Calculated properties

[r2SCAN+rVV10] SrHBr (strontium hydride bromide) (P4/nmm, No. 129): orientation-averaged dn/dp = 13.31 10⁻³ per GPa, maximum stress-optic coefficient = 3.05 per TPa, highest AO figure of merit for longitudinal acoustic waves = 9.90 10⁻¹⁵ s³/kg
[r2SCAN+rVV10] Li2ZnI4 (I-42m): orientation-averaged dn/dp = 58.69 10⁻³ per GPa, maximum stress-optic coefficient = 32.1 per TPa, highest AO figure of merit for longitudinal acoustic waves = 75.44 10⁻¹⁵ s³/kg, max. Brillouin FOM (n⁷p²/ρv) = 601 10⁻⁹ m² s/kg